densified a-SiO$_{2}$, one N2 molecule, passing through a ring of 9 Si and 9 O at one periodic cell's bottleneck, centred 2.12 Å from the nearest atom of the undisturbed structure, closest contact 2.42 Å between N of the gas and O of the glass
functional: r²SCAN+rVV10
remark: the glass is a bond-switching model
site-to-site jump distance across the barrier: 8.3 Å
maximum host-atom displacement between the endpoints of the migration step: 0.6 Å
single-hop migration barrier from the shallower site (coarser settings): 0.92 eV
activation energy for that single hop out of the deeper well (coarser computational settings): 1.92 eV